Calculated properties

| Compound | Space group | System | Functional | Remark | Strain component in the direction normal to (100) [%] |
|---|---|---|---|---|---|
| monoclinic Ti3NbO8 (titanium niobium oxide) | P2/m | biaxial ε_∥ = -3%, (100) plane | GGA-PBE | - | 3.522 |
| tetragonal SrCu2B2O6 | I4/mcm | biaxial ε_∥ = +3%, (100) plane | GGA-PBE | not the ground state; doubtful | -1.425 |
| tetragonal Rb-Ga compound RbGa3 | I-4m2 | biaxial ε_∥ = -2.4%, (100) plane | GGA-PBE | - | 2.034 |
| alpha-BiB3O6 | - | biaxial ε_∥ = +0.75%, (100) plane | GGA-PBE | - | -0.438 |
| ScAlN2 | Pna21 | -2.25% biaxial strain in the (100) plane | GGA-PBEsol | - | 2.736 |
| D022-TiGa3 | - | biaxial ε_∥ = +1.6%, (100) plane | GGA-PBEsol | doubtful | -1.075 |